First-principles data

r2SCAN meta-GGA gives CaTi4O9 (space group P4/n) an average QTAIM charge of Ca of 1.64 e, an average QTAIM charge of Ti of 2.25 e and an average QTAIM charge of O of -1.18 e.
r2SCAN+U predicts that MnGaTeO6 (space group C2/c) has an average QTAIM charge of Mn of 1.93 e, an average QTAIM charge of Ga of 2.02 e, an average QTAIM charge of Te of 3.44 e and an average QTAIM charge of O of -1.23 e.
r2SCAN+rVV10 predicts that CsMnPuS3 (space group Cmcm) has an average QTAIM charge of Cs of 0.82 e, an average QTAIM charge of Mn of 1.11 e, an average QTAIM charge of Pu of 1.82 e and an average QTAIM charge of S of -1.25 e.
r2SCAN meta-GGA predicts that Ho3Au3Sb4 (space group I-43d) has an average QTAIM charge of Ho of 1.72 e, an average QTAIM charge of Au of -1.19 e and an average QTAIM charge of Sb of -0.40 e.